DFT results

H diffusion along the Σ7 (321)[-111] symmetric tilt grain boundary in bcc Mo was studied in r2SCAN (remark: this method missed its lab check), where its segregation energy from its most stable site in bulk Mo (negative if bound) equals -0.80 eV.